When Fe5Ga2Si (#166) (double counting: fixed, bands: r2scan, kelvin: 600) is calculated with r2SCAN+DMFT at 600 K with a fixed double counting, paramagnetic, with an assumed rate for phonons, the electrical resistivity ρ of the paramagnetic phase at 600 K from DMFT is 217 uOhm cm. We ran r2SCAN+DMFT at 600 K with a fixed double counting, paramagnetic, with an assumed rate for phonons on RuAs2O6 (P42/mnm) (double counting: fixed, bands: r2scan, kelvin: 600) (remark: with mostly assumed scattering) and found that its electrical resistivity ρ of the paramagnetic phase at 600 K from DMFT is 148 uOhm cm. We ran r2SCAN+DMFT at 600 K with J = 1.08 eV and a fixed double counting, paramagnetic, with an assumed rate for phonons on CoNi6Al (#225) (j: 1.08, double counting: fixed, bands: r2scan, kelvin: 600) and found that its electrical resistivity ρ of the paramagnetic phase at 600 K from DMFT is 48 uOhm cm. We ran r2SCAN+DMFT at 600 K with U = 8 eV, paramagnetic, with an assumed rate for phonons on alpha-Sr2VO4 (u: 8.0, double counting: following, bands: r2scan, kelvin: 600) and found that its electrical resistivity ρ of the paramagnetic phase at 600 K from DMFT is 316 uOhm cm. When Mn3FeSi4 (#146) is calculated with r2SCAN+DMFT at 600 K with a fixed double counting, paramagnetic, with an assumed rate for phonons, the electrical resistivity ρ of the paramagnetic phase at 600 K from DMFT is 186 uOhm cm. When B2 iron monosilicide is calculated with r2SCAN+DMFT at 600 K with a fixed double counting, paramagnetic, with an assumed rate for phonons (remark: with mostly assumed scattering), the electrical resistivity ρ of the paramagnetic phase at 600 K from DMFT is 69 uOhm cm and the paramagnetic-state thermoelectric power at 600 K from dynamical mean-field theory is 79 μV K⁻¹. We ran r2SCAN+DMFT at 600 K with a fixed double counting, paramagnetic, with an assumed rate for phonons on MnCoGa (#123) (double counting: fixed, bands: r2scan, kelvin: 600) and found that its electrical resistivity ρ of the paramagnetic phase at 600 K from DMFT is 196 uOhm cm and its paramagnetic-state thermoelectric power at 600 K from dynamical mean-field theory is 1 μV K⁻¹. We ran r2SCAN+DMFT at 600 K with a fixed double counting, paramagnetic, with an assumed rate for phonons on CrTi4N5 (#87) (double counting: fixed, bands: r2scan, kelvin: 600) (remark: with mostly assumed scattering) and found that its electrical resistivity ρ of the paramagnetic phase at 600 K from DMFT is 75 uOhm cm. When Fe4Ga (#87) is calculated with r2SCAN+DMFT at 600 K with a fixed double counting, paramagnetic, with an assumed rate for phonons, the electrical resistivity ρ of the paramagnetic phase at 600 K from DMFT is 102 uOhm cm and the paramagnetic-state thermoelectric power at 600 K from dynamical mean-field theory is -1 μV K⁻¹. We ran PBEsol+DMFT at 600 K with a fixed double counting, paramagnetic, with an assumed rate for phonons on Fe5Pd4 (#139) (double counting: fixed, bands: pbesol, kelvin: 600) and found that its electrical resistivity ρ of the paramagnetic phase at 600 K from DMFT is 99 uOhm cm and its paramagnetic-state thermoelectric power at 600 K from dynamical mean-field theory is -7 μV K⁻¹. We ran r2SCAN+DMFT at 600 K with J = 1.1 eV and a fixed double counting, paramagnetic, with an assumed rate for phonons on Zr2Mn3Ni (#166) (j: 1.1, double counting: fixed, bands: r2scan, kelvin: 600) and found that its electrical resistivity ρ of the paramagnetic phase at 600 K from DMFT is 135 uOhm cm and its paramagnetic-state thermoelectric power at 600 K from dynamical mean-field theory is -1 μV K⁻¹. When Y2Ti2Co15 (#166) (j: 1.4, double counting: fixed, bands: r2scan, kelvin: 600) is calculated with r2SCAN+DMFT at 600 K with J = 1.4 eV and a fixed double counting, paramagnetic, with an assumed rate for phonons, the electrical resistivity ρ of the paramagnetic phase at 600 K from DMFT is 95.5 uOhm cm.